Computed values

CH2OH adsorbed on Mo(110) with a precoverage of 1.7 C6H6 nm⁻², surface cell area 1.75 nm² by RPBE//rev-vdW-DF2 (remark: the same calculation in rev-vdW-DF2 missed its lab check on clean surfaces; the clean surface's cell may differ in width) => shift in adsorption energy vs. the clean surface (positive if weaker) 0.22 eV